Compound	Symmetry	System	Functional	Result
Ba2HfS2Se2	I4/mmm, no. 139	-	GGA-PBEsol	ΔEf -1.94 eV/atom
Ag3ZnIn2	P4/mmm, no. 123	-	r2SCAN+SOC	calculated electronic band gap 0.00 eV
InAl3AsSb3	Cm, no. 8	(001) in-plane biaxial strain of +1%	M06	calculated direct band gap 1.409 eV
ScNiCoIn	F-43m, no. 216	with the lattice vectors of ScIrCoIn	PBEsol+DMFT	maximum long-time d-shell magnetic moment in the paramagnetic phase 0.750 μB; largest instantaneous d-electron local moment 1.541 μB; quasiparticle mass enhancement 2.191
Cs6Te2SeS	P3, no. 143	-	MN15-L	conduction-band effective mass 0.33 mₑ
MoSi2-type Cr2Al	-	-	HISS	calculated electronic band gap 0.00 eV
InAl3N3As	P3m1, no. 156	-	r²SCAN	electronic density of states near the Fermi level (within about 0.2 eV) 0.095 states/eV per atom
cesium tantalate	R-3, no. 148	-	GGA-PBEsol	conduction-band effective mass 0.95 mₑ
WRuSiGe3	Amm2, no. 38	-	GGA-PBEsol	calculated electronic band gap 0.00 eV
BaMgIn2	Fm-3m	-	GGA-PBEsol	atomic volume 28.7 A^3/atom
MgNbZn2	Fm-3m	-	r²SCAN	electronic density of states near the Fermi level (within about 0.2 eV) 0.898 states/eV per atom; Fermi-surface average of vF 3.076 10⁵ m/s; free-carrier plasma energy averaged over all directions 4.530 eV; direction-averaged resistivity scaling figure of merit (ρ0λ) 10.52 10⁻¹⁶ Ω m²
Cd6S5Te	P3m1, no. 156	-	EV93	calculated electronic band gap 0.48 eV
NaCuHgSnSe4	I-4, no. 82	-	PET-MAD-S 1.6 (machine-learned potential)	lowest q = 0 optical phonon frequency ν_opt (minus sign if imaginary) 36.89 cm-1
CaMg2NSb	P4/mmm, no. 123	-	GGA-PBEsol	ΔEf -0.84 eV/atom
BaGaGeF	P4/nmm	-	HSE03	atomic volume 22.4 A^3/atom
BTe	Fmm2, no. 42	with the lattice vectors of BSe	r2SCAN+D3(BJ)	electronic density of states near the Fermi level (within about 0.2 eV) 0.087 states/eV per atom